* magnesium vanadium oxide MgVO3 (Cmcm), antimony replacing magnesium, 12.5% Sb: SCAN+rVV10 net spin moment of the cell 9 μB, largest spin moment on one atom 1.557 μB